PBEsol on HSE06 geometries gives the gallium–oxygen complex (Ga_{In}–O_{i}) in bixbyite In2O3 in Ia-3 (charge +1, spin 1/2, on the In site with 6 O at a mean 2.19 Å, about C1 symmetry, nucleus: In with 6 O at 2.09 to 2.23 Å, 3.17 Å from the atom with the most spin) (remark: the isotropic part lacks core polarization) a ¹¹⁵In isotropic hyperfine constant of -23.6 MHz and a ¹¹⁵In anisotropic HF coupling A_aniso (A∥ = A_iso + 2A_aniso) of 0.93 MHz.